{"formula": "α-quartz SiO₂(0001) with 9.7 geminal silanols per nm² after 9.7 OH per nm² were exchanged for F", "case": "one impact of a neutral 50 eV Ar atom, incident along the surface normal, aim point 0.1 Å from the topmost Si, trajectory 0.91 Å from F (1.3 Å above the top) and 0.10 Å from a top Si, T = 0 K", "xc": "RPBE on r²SCAN geometries", "remark": "not checked against measurements; one trajectory, not a mean", "E(relaxed slab) + E(departed species at rest) − E(initial slab) − E(free projectile) [eV]": 7.90}
{"formula": "bare cobalt (0001) substrate", "case": "band of the antisymmetric Mo-F stretch of F bonded to Co and Mo (one mode per cell) at the reacting site after the step MoF6 → MoF5* + F*, cell area 0.8 nm²", "xc": "r²SCAN+rVV10", "remark": "not checked against measurements; the product may have lower forms", "out-of-plane IR intensity per cell [km/mol]": 0.1}
{"formula": "α-Ga2O3 (R-3c) with H on 1.04% of the O sites (6.5×10²⁰ cm⁻³)", "case": "periodic array of neutral dopants, at the undoped r2SCAN lattice, no spin-orbit coupling", "xc": "DFT-r2SCAN", "remark": "the same calculation in HSE06 missed its lab check", "computed ΔE_g on doping (host-like band edges) [eV]": 0.089}
{"formula": "otherwise H-covered Si0.5Ge0.5(001)-2×1", "case": "band of the symmetric Ge-H stretch of GeH3 bonded to Si (2 modes per cell) at the reacting site after the step Ge2H6(g) → GeH3* + GeH3* (at the two atoms of one dimer (bare Si and bare Si)), 2.5 nm² cell", "xc": "DFT-PBEsol", "remark": "not checked against measurements; the product may have lower forms; rough, from few k-points", "IR band intensity per simulation cell (sum over both field directions parallel to the surface) [km/mol]": 110}